| Formula | Case | Method | Remark | S_gas − S_solid at 298 K and 1 bar [J/(mol K)] |
|---|---|---|---|---|
| solid C9H18N3O6Sb (SMILES CN(C)C(=O)[O][Sb]([O]C(=O)N(C)C)[O]C(=O)N(C)C) | molecular crystal, space group P21/c, 4 formula units per primitive cell | rev-vdW-DF2 | this method missed its lab check on differences between like compounds; probably too high, as the crystal has no thermal expansion or disorder | 260 |
| the sublimation 1/2 In2(C4H7O3)2(Me)4(s) → InC6H13O3(g) (C4H7O3 has SMILES COC(=O)C(C)[O-]) | molecular crystal, space group P1, 1 formula unit per primitive cell | rev-vdW-DF2 | this method missed its lab check on differences between like compounds; probably too high, as the crystal has no thermal expansion or disorder; a very soft mode may overstate the entropy and pressure | 223 |
| solid Fe(C14H14O) (C14H14O has SMILES CC(CC([O-])=C1C=CC=C1)c1cc[cH-]c1) | crystalline molecular solid of P212121 symmetry, 4 formula units per primitive unit cell | rev-vdW-DF2 | this method missed its lab check on differences between like compounds; probably too high, as the crystal has no thermal expansion or disorder | 215 |